crystal, case, method, remark, adsorbate-induced vacuum level shift relative to the adsorbate-free surface [eV]
bare bixbyite In2O3(111), "intact adsorbed HCOOH, coverage 0.56 per nm²", r2SCAN on r2SCAN+rVV10 geometries, "at best metastable, as a reacted form is lower; a bond of the surface opens", 0.14
"diamond(100)-(2×1), with one H on each dimer atom", "reacted atomic O (turned into OH (with H from the slab, on C)), coverage 0.99 per nm²", r2SCAN on r2SCAN+rVV10 geometries, other products may be lower, 0.08
"Si(100)-(2×1), with one NH2 and one H on each dimer, and every NH2 on the same side of the row", "reacted CF2 (turned into CHF2 (with H from the slab, on N)), coverage 0.85 per nm²", r2SCAN on r2SCAN+rVV10 geometries, other products may be lower, 0.48
α-cristobalite SiO2(101) surface with 4.9 single silanol groups per nm², "adsorbed product of the step O-Ge(OMe)3* + Sb(SiMe3)3 → O-Ge(OMe)2(Sb(SiMe3)2)* + SiMe3(OMe) (earlier: Ge(OMe)4 binds at O-H and loses OMe as MeOH), surface coverage 0.61 nm⁻²", r2SCAN on r2SCAN+rVV10 geometries, the product may have lower forms, -0.88
GaN(0001) slab with a mixed top termination of 75% Ga–OH and 25% Ga–H2O, "adsorbed product of the step O-H* + SiH3(NiPr2) → O-SiH3* + HNiPr2, surface coverage 0.95 nm⁻²", r2SCAN on r2SCAN+rVV10 geometries, "the slab has an unscreened polarization field; the surface is metastable, as it has a lower form; the product may have lower forms", 0.11
"hydroxylated monoclinic HfO2(-111), with 2.3 terminal OH and 2.3 bridging OH per nm²", "intact adsorbed Cr(CO)6, coverage 0.76 per nm²", r2SCAN on r2SCAN+rVV10 geometries, a bond of the surface opens, 0.42
amorphous Ta2O5 with 4.7 OH groups/nm², "adsorbed product of the step O-H* + O-Ti(NMe2)3* → (O)2Ti(NMe2)2* + HNMe2 (earlier: Ti(NMe2)4 binds at O-H and loses NMe2 as HNMe2), surface coverage 0.79 nm⁻²", r2SCAN on r2SCAN+rVV10 geometries, "one small patch, and a learned potential made the glass; the surface is metastable, as it has a lower form; the product may have lower forms", 0.03